Simulation summary

With r2SCAN+rVV10, we obtain for Fe2CoNiSe8 (P-1) a crystal density of 7.18 g cm⁻³, an energy above the lowest-energy combination of other phases of 22 meV/atom, a cohesive energy E_c of 3.77 eV per atom and a DOS at E_F of 0.23 per eV per atom.
Calculations on Si2B2O7 (P6mm) with DFT-r2SCAN yield a crystal density of 1.33 g cm⁻³, an energy above the lowest-energy combination of other phases of 33 meV/atom and a cohesive energy E_c of 6.55 eV per atom.